Computed values

Ta2NiIrP2 (P2_1/m, No. 11), 4 + 4 superlattice
functional: DFT (r2SCAN)
mean separation ⟨d⟩ between iridium and its 12 closest neighbors: 2.723 Å
mean separation ⟨d⟩ between nickel and its 12 closest neighbors: 2.650 Å